copper nickel silicide (CuNi2Si) (space group P4/mmm) by r2SCAN-L => density of states within about 0.4 eV of the Fermi level 0.504 states/eV per atom
fluorite-type NiSi2 by DFT (r2SCAN) (remark: without LO-TO splitting) => highest zone-center phonon frequency 334 cm-1
VS2 (space group R-3m), -0.8% biaxial strain in the (0001) plane by rVV10 => density of states within about 0.2 eV of the Fermi level 0.611 states/eV per atom, mean Fermi velocity 3.211 10⁵ m/s, spin polarisation near the Fermi level 3.19 %, largest spin moment on one atom 0.425 μB, energy relative to the unstrained cell 3.124 meV/atom, mean in-plane stress, positive in tension -2.044 GPa
cubic TaC by r2SCAN+rVV10 => density of states within about 0.4 eV of the Fermi level 0.301 states/eV per atom